compound	symmetry	case	method	remark	result	lab value
ZnNb₂B₆	P6/mmm	-	PET-OMat-S (machine-learned potential)	-	bulk elastic modulus 234 GPa	-
CdHgS2	Pmc21	-	DFT-r2SCAN	doubtful	average high-frequency dielectric constant 7.076; orientationally averaged refractive index in the long-wavelength limit 2.660	-
V3W5	Im-3m	+0.75% biaxial strain in the (110) plane	DFT-HSE06	-	volume per atom 14.8 Å^3/atom	-
Mg2ZnCdO4	I-4	-	DFT-PBEsol	-	bulk elastic modulus 121 GPa	-
monoclinic GaScCdSe$_{2}$Te$_{2}$	C2, No. 5	-	DFT-PBEsol	-	ΔE$_{f}$ -0.67 eV per atom	-
3R-WS$_{2}$	-	at 1 GPa	r2SCAN+D3(BJ)	-	lattice constant a 3.163 angstrom; c lattice constant 18.27 angstrom; density 7.803 g cm⁻³; average distance from each atom to its closest neighbor 2.402 angstrom; minimum first-shell coordination distance d$_{min}$ of S 2.402 angstrom; distance from S to its farthest first-shell neighbor 2.402 angstrom	WS2 (3R, R3m) at ambient pressure: a = 3.162, c = 18.35 Å, density = 7.73 g/cm³
rhombohedral Ga$_{4}$C$_{3}$	R$\bar{3}$m, No. 166	+0.8% biaxial strain in the (0001) plane	DFT-r2SCAN	-	volume per atom 12.5 Å^3/atom	-
Ti3Ge	Pm-3n	-	DFT-r2SCAN	-	density 5.635 g cm⁻³; average distance from each atom to its closest neighbor 2.590 angstrom; lattice constant a 5.032 angstrom; mean distance between the titanium site and the 14 closest atoms 2.924 angstrom	-